DFT results

According to HSE06, Si on O's site in rhombohedral YOF (space group R-3m) (remark: an unsure finite-size correction; the host's gap may be too narrow) has a (+6/+2) level relative to the valence band maximum of 3.98 eV and a (+6/+2) level's depth below the conduction band minimum of 2.65 eV. According to HSE06 on r²SCAN geometries, interstitial Al in amorphous CaMgSi₂O₆ (ensemble mean over amorphous models, lowest-energy site in each) (remark: not checked against measurements; a learned potential made the glass; charge or spin leaves the guest in some cells) has a (+1/0) level relative to the valence band maximum of 5.01 eV. According to DD-RSH-CAM, a Fe substitutional on C in 4H-silicon carbide (space group No. 186) (Wyckoff 2a site, 4-fold coordinated by Si, mean neighbour distance 1.89 Å) (remark: less sure for a partly filled d or f shell; this method missed its lab check) has a (+3/+2) level relative to the valence band maximum of 0.97 eV, a (+3/+2) level's depth below the conduction band minimum of 2.36 eV, a (+2/+1) level relative to the valence band maximum of 1.58 eV, a (+2/+1) level's depth below the conduction band minimum of 1.76 eV, a (+1/0) level relative to the valence band maximum of 2.57 eV and a (+1/0) level's depth below the conduction band minimum of 0.77 eV. At the HSE06 level, a pair made of a Li substitutional on Ga and a N substitutional on O in β-gallium oxide (space group No. 12) (most stable geometry for each charge state) (remark: its two charges lie on unlike sites or axes; not checked against measurements) shows a (+2/+1) level relative to the valence band maximum of 2.04 eV, a pressure coefficient of ε(+2/+1) − E_V of 12 meV/GPa and a d[E_C − ε(+2/+1)]/dP of 34 meV/GPa. According to HSE06, In on Si's site in HfSiO4 (space group I41/amd) (remark: a charge may not be stable; the carriers may be the host's own; the host's gap may be too narrow; not checked against measurements) has a (+3/+2) level relative to the valence band maximum of 0.22 eV and a (+3/+2) level's depth below the conduction band minimum of 7.00 eV. According to G0W0 from r²SCAN + r²SCAN relaxation energies, a Pt substitutional on Al in ordered Ga₀.₁₂₅Al₀.₈₇₅N (space group No. 8) (atomically ordered alloy, substitution at the 2a Wyckoff site, 4 neighbouring N atoms, average site–N distance 1.90 Å) (remark: spin-orbit coupling matters here, and is left out; less sure for a partly filled d or f shell; an unsure finite-size correction; the host's gap may be too narrow; not converged with the cell's size; not checked against measurements) has a (-2/-3) level relative to the valence band maximum of 4.54 eV. According to HSE06, a vanadium-for-hafnium substitution in an isolated 1T-phase HfS₂ monolayer (remark: such values missed their lab check) has a (+2/0) level relative to the valence band maximum of -0.01 eV, a (+2/0) level's depth below the conduction band minimum of 2.20 eV and a (+2/0) charge transition level relative to the vacuum level of -7.07 eV. According to HSE06, a pair made of a substitutional B dopant and a substitutional Si dopant in diamond (carbon) (most stable geometry for each charge state) (remark: the pair may not be bound) has a (0/-1) level relative to the valence band maximum of 1.52 eV, a pressure coefficient of ε(0/-1) − E_V of 2 meV/GPa and a d[E_C − ε(0/-1)]/dP of 3 meV/GPa. According to HSE06, an oxygen–zirconium divacancy in zirconium silicate (space group No. 141) (most stable geometry for each charge state) (remark: not checked against measurements) has a (0/-2) level relative to the valence band maximum of 1.70 eV, a pressure coefficient of ε(0/-2) − E_V of 11 meV/GPa and a d[E_C − ε(0/-2)]/dP of 16 meV/GPa. According to r²SCAN+rVV10 with spin–orbit coupling, F_S in free-standing monolayer 1T-SnS₂ (remark: a carrier spreads over the cell; such values missed their lab check) has a (0/-1) level relative to the valence band maximum of 2.21 eV, a (0/-1) level's depth below the conduction band minimum of -0.26 eV and a (0/-1) charge transition level relative to the vacuum level of -4.90 eV. At the r²SCAN with HSE06 band edges level, Ru at an interstitial site in B-tantalum pentoxide (space group No. 15) (remark: a lower state may be missing; less sure for a partly filled d or f shell; the host's gap is unsure) shows a (+2/0) level relative to the valence band maximum of 4.00 eV and a (+2/0) level's depth below the conduction band minimum of 0.74 eV. At the dielectric-dependent range-separated hybrid r²SCAN level, Cd_Ga defect in a free-standing GaS monolayer (remark: such values missed their lab check) shows a (+1/0) level relative to the valence band maximum of 1.11 eV, a (+1/0) level's depth below the conduction band minimum of 3.19 eV, a (+1/0) charge transition level relative to the vacuum level of -6.23 eV, a (0/-1) level relative to the valence band maximum of 1.76 eV, a (0/-1) level's depth below the conduction band minimum of 2.53 eV and a (0/-1) charge transition level relative to the vacuum level of -5.57 eV.